Simulation summary

Formula & Case & Method & Remark & Minimum incident He ion energy to reach the recoil threshold [eV] & Minimum incident Ne ion energy to reach the recoil threshold [eV] & Minimum incident Ar ion energy to reach the recoil threshold [eV] & Minimum incident Kr ion energy to reach the recoil threshold [eV] & Minimum incident Xe ion energy to reach the recoil threshold [eV] & Threshold electron energy for knock-on ejection [keV] \\
\hline
(100)-oriented Si slab with a 2×1 reconstruction and every dimer atom singly terminated by H & recoil ejection of H from the surface, kick along the outward normal to the H atom, which has 1 H-Si bond to the surface and is outermost, 1.18 nm² cell at 0 K & r2SCAN molecular dynamics & this method missed its lab check on differences between elements' cohesive energies; from the kinematics of one elastic head-on hit from behind, so not a sputtering threshold & 5.62 & 19.9 & 37.7 & 77.0 & 120 & 1.66 \\
fluorinated α-Al2O3(0001), with 15.3 bridging F per nm² & recoil ejection of F from the surface, kick along the outward normal to the F atom, which has 2 F-Al bonds to the surface and is outermost, 1.37 nm² cell at 0 K & r2SCAN molecular dynamics & not checked against measurements; from the kinematics of one elastic head-on hit from behind, so not a sputtering threshold & 16.0 & 9.23 & 10.6 & 15.3 & 20.9 & 74.5 \\
hydroxylated monoclinic HfO2(-111), with 2.3 terminal OH and 2.3 bridging OH per nm², then modified (OH replaced by Cl: 0.8 per nm²) & recoil ejection of Cl from the surface, kick along the outward normal to the Cl atom, which has 3 Cl-Hf bonds to the surface and is outermost, 1.31 nm² cell at 0 K & r2SCAN molecular dynamics & not checked against measurements; the fragment may still share charge with the slab where its flight was stopped; from the kinematics of one elastic head-on hit from behind, so not a sputtering threshold & 16.7 & 6.60 & 6.13 & 7.30 & 9.12 & 90.6 \\
bare α-quartz SiO2(0001), closed by siloxane bridges & recoil ejection of O from the surface, kick 25° from the outward normal at a random open azimuth to the O atom, which has 2 O-Si bonds to the surface and is outermost, 1.44 nm² cell at 0 K & r2SCAN molecular dynamics & not checked against measurements; from the kinematics of one elastic head-on hit from behind, so not a sputtering threshold & 17.1 & 11.1 & 13.4 & 20.4 & 28.3 & 74.6 \\
initially bare TiN(100), then modified (N replaced by 3 F: 1.4 per nm²) & recoil ejection of F from the surface, kick along the outward normal to the F atom, which has 1 F-Ti bond to the surface and is outermost, 0.71 nm² cell at 0 K & r2SCAN molecular dynamics & not checked against measurements; the fragment may still share charge with the slab where its flight was stopped; from the kinematics of one elastic head-on hit from behind, so not a sputtering threshold & 10.8 & 6.24 & 7.14 & 10.3 & 14.1 & 51.4 \\